{"compound": "gas-phase reaction SiMe2(OH)2 → SiMe(OH)2 + Me", "method": "a collision-limit estimate on r²SCAN-D4//PBE0-D3(BJ)", "remark": "not checked against measurements", "log10 k∞ (s⁻¹), upper bound, 200 °C": -21.4, "log10 k∞ (s⁻¹), upper bound, 300 °C": -14.4, "log10 k∞ (s⁻¹), upper bound, 400 °C": -9.5}
{"compound": "amorphous In-Ga-Zn oxide (In:Ga:Zn = 1:2:1)", "system": "12 O atoms (those within 4 Å of the defect) at an O vacancy (charge +2; the missing O was bonded to 1 In and 2 Ga; nearest metals Ga at 2.0 Å, In at 2.4 Å, Ga at 2.6 Å, Zn at 2.6 Å and In at 3.2 Å)", "method": "r2SCAN", "remark": "not checked against measurements; a learned potential made the glass; includes a lasting rearrangement of the glass; without the cell's charged background, about 0.2 eV higher per unit of positive charge", "mean initial-state chemical shift in O 1s binding energy with respect to the same sites in the defect-free host [eV]": 0.07}
{"compound": "SiO2 on Si(001) under 1.5% biaxial tension", "system": "Si atom (bonded to 4 O at 1.62 to 1.64 Å; 5.4 Å from the defect's centre; 4.0 Å into the amorphous SiO2 from the interface) at interstitial H (charge +1; 4.7 Å into the amorphous SiO2 from the interface) in a stack", "method": "HSE06 ΔSCF", "remark": "atoms' shifts narrowly missed their lab check; one small model of the interface; the frozen core made Si's shifts 12% too large in test molecules", "change in the same atom's Si 2p binding energy on introducing the defect [eV]": 0.53}
{"compound": "rutile TiO2", "system": "(101) film at +0.5% biaxial strain, space group P21/c, the ideal rutile cell's axes", "method": "LDA", "remark": "the same calculation in r2SCAN+rVV10 missed its lab check; r2SCAN+rVV10 missed a lab check of how strain shifts anatase's soft mode; undoped rutile TiO2 comes out much too soft", "frequency of the soft mode polarized along a [cm-1]": 106, "soft TO mode frequency for E ∥ b [cm-1]": 118, "soft-mode frequency (E ∥ c) [cm-1]": 106, "soft-mode fraction of the ionic dielectric tensor component ε_ion,aa": 0.28, "fractional soft-mode contribution to ε_ion along b": 0.95, "relative weight of the soft mode in the phonon part of the permittivity (E ∥ c)": 0.83}
{"compound": "Be + Cd system (two neutral atoms in free space)", "system": "lowest electronic state found, relative to the separate atoms", "method": "scalar-relativistic MP2", "remark": "not checked against measurements", "E_int at R = 0.4 Å [eV]": 775.7, "E_int at R = 0.45 Å [eV]": 566.3, "E_int at R = 0.5 Å [eV]": 425.9, "E_int at R = 0.6 Å [eV]": 255.7, "E_int at R = 0.8 Å [eV]": 96.01, "E_int at R = 0.9 Å [eV]": 60.10}
{"compound": "Mo((CH₃)₃CN)(N(CH₃)₂)* → Mo(N(CH₃)₂)* + (CH₃)₃CN* on the Mo(110) surface", "method": "RPBE//rev-vdW-DF2", "remark": "this method puts whole depositions too far uphill", "ΔE of reaction with adsorbates at infinite separation [eV]": -0.32}
{"compound": "gas-phase reaction SiCl3(OiPr) → SiCl3(OH) + propene", "method": "transition-state theory on ωB97M(2)//PBE0-D3(BJ)", "remark": "not checked against measurements", "log10 of the high-pressure-limit rate constant in s⁻¹ at 200 °C": -11.2, "log10 of the high-pressure-limit rate constant in s⁻¹ at 300 °C": -6.8, "log10 of the high-pressure-limit rate constant in s⁻¹ at 400 °C": -3.7}
{"compound": "gas-phase reaction Hf(OMe)4 + HF → HfF(OMe)3 + MeOH", "method": "transition-state theory on ωB97M-V//PBE0-D3(BJ)", "remark": "not checked against measurements; the reactants first form a complex; the barrier from the reactants' complex may be much higher", "log10 of the rate per molecule in s⁻¹ at a co-reactant partial pressure of 100 Pa and 400 °C": 6.5}